Hf4WZn3 [P4/mmm, #123] by r²SCAN => colour CIELAB (L*) 76, colour CIELAB (a*) 0.00, colour CIELAB (b*) 2, colour CIELAB (C*) 2
Ba2Pd4GaSb3 [P-4m2] by r²SCAN => width of hyperbolic range 0.00 eV, mean interband ε2 from 800 to 2500 nm 29
Ca2AcSnN [P4/mmm, #123] by r2SCAN+rVV10 => field gradient Vzz (Ca) -7.50 ×10²¹ V/m², field gradient's asymmetry (Ca) 0.04, quadrupole coupling size (Ca) 7.40 MHz, highest NQR line (Ca) 1.58 MHz, field gradient Vzz (Ac) -52.2 ×10²¹ V/m², field gradient's asymmetry (Ac) 0.00
Sc4Mo3 [Cmme, #67] by r²SCAN => states at the Fermi level per eV per atom of its element (Sc 3d) 0.68, states at the Fermi level per eV per atom of its element (Mo 4d) 0.66
MgMnGa2O6 [R3, #146] by r2SCAN+U shifted to the HSE06 gap => refractive index at 589 nm (across c) 2.17, refractive index at 589 nm (along c) 2.15
NaH5P2O6 [Cc, #9] by r²SCAN => distance to the next valence band 0.04 eV
BiAsS3 [Pnma, #62] by r2SCAN shifted to the HSE06 gap + SOC => refractive index at long wavelengths 3.54, electronic permittivity 12.6, refractive index at 589 nm 3.92, birefringence at long wavelengths 0.108, birefringence at 589 nm 0.137, onset of direct absorption at 1 per μm 0.82 eV
SrPt5Ge3 [Cmcm, #63] by r²SCAN => reflectance (450 nm) 47 %, reflectance (550 nm) 50 %, reflectance (633 nm) 53 %, reflectance (650 nm) 53 %
CaYS2 [P4/mmm, #123] by r²SCAN => resistivity times mean free path along worst axis 19.0 ×10⁻¹⁶ Ω m²
CsHgGa2I8 [P-3, #147] by r2SCAN+rVV10 => sizes of spin moments (with spin-orbit coupling, Hg) 0.32 μB
Rb2CoTe2 [Ibam] by HSE => computed least direct gap 2.82 eV, computed band gap with spin-orbit coupling 2.80 eV
La3Tl2Sn5 [Cmmm, #65] by r²SCAN => absorption of a small sphere in water (400 to 700 nm) 16 μm²/μm³, absorption of a small sphere in water (700 to 1350 nm) 4.4 μm²/μm³
CrRh2Pt [I-4m2, #119] by r²SCAN => states at the Fermi level 1.25 per eV per atom
Na3(CO3)2 [Pnnm, #58] by r²SCAN => states at the Fermi level 0.46 per eV per atom
Cs3AgCa2Cl9 [P-3m1, #164] by r2SCAN+rVV10 => volume 29.7 Å³ per atom
La2FeCoSi2 [P-4m2, #115] by r²SCAN => colour CIELAB (L*) 71, colour CIELAB (a*) 8, colour CIELAB (b*) -2, colour CIELAB (C*) 8
Sr6Au2NS [P21/c, #14] by r2SCAN+rVV10 => mean Bader basin volume (Sr) 22.6 Å³, mean Bader basin volume (Au) 53.7 Å³, mean Bader basin volume (N) 22.4 Å³, mean Bader basin volume (S) 34.3 Å³
Li5NAt2 [Immm, #71] by r²SCAN => r2SCAN gap without the coupling 2.29 eV
Ce2CuPuS5 [Cmc21, #36] by r²SCAN => volume 22.0 Å³ per atom
Cs4Rb3KBr8 [R-3m, #166] by r2SCAN+rVV10 shifted to the HSE06 gap => refractive index at long wavelengths 1.62, electronic permittivity 2.61, refractive index at 589 nm 1.64, birefringence at long wavelengths 0.002, birefringence at 589 nm 0.003, Abbe number 38
BaFeAsO [P4/nmm, #129] by r²SCAN => absorption of a small sphere in water (400 to 700 nm) 14 μm²/μm³, absorption of a small sphere in water (700 to 1350 nm) 8.3 μm²/μm³
TlAl2Br8 [C2/m] by r2SCAN+rVV10 => energy of formation -1.06 eV per atom
Ba2NpTaO6 [C2/m, #12] by r2SCAN+U => volume 15.9 Å³ per atom
TlIn(SeO4)2 [C2/m, #12] by r²SCAN => nearest neighbours (Se–O) 1.61 Å, nearest neighbours (In–O) 2.13 Å, nearest neighbours (Tl–O) 2.94 Å
MgZr2Rh3 [P4/mmm, #123] by r²SCAN => field gradient Vzz (Mg) -0.01 ×10²¹ V/m², field gradient Vzz (Zr) 2.67 ×10²¹ V/m², field gradient's asymmetry (Zr) 0.00, quadrupole coupling size (Zr) 11.3 MHz, highest NQR line (Zr) 3.40 MHz
CH5SeSBr3 [P1, #1] by HSE => computed least direct gap 0.99 eV, computed band gap with spin-orbit coupling 0.93 eV
MgCoF4 [I-42m, #121] by r2SCAN+U => volume 10.7 Å³ per atom
Sc6SiP2S3 [C2/m, #12] by r²SCAN => permittivity at 633 nm (ε1) 4.9, permittivity at 633 nm (ε2) 9.8
Y5HfAs6 [C2/m, #12] by r²SCAN => absorption of a small sphere in water (400 to 700 nm) 11 μm²/μm³, absorption of a small sphere in water (700 to 1350 nm) 4.4 μm²/μm³
Pu2O2BrCl [P4mm, #99] by r2SCAN+rVV10 => energy of formation -3.05 eV per atom
PdGeBi [C2/m] by r²SCAN => field gradient Vzz (Pd) -1.87 ×10²¹ V/m², field gradient's asymmetry (Pd) 0.74, quadrupole coupling size (Pd) 29.8 MHz, highest NQR line (Pd) 8.22 MHz, field gradient Vzz (Ge) 2.05 ×10²¹ V/m², field gradient's asymmetry (Ge) 0.87
C10H10O6 [C2/c, #15] by r2SCAN+rVV10 => mean electron mass 7.40 electron masses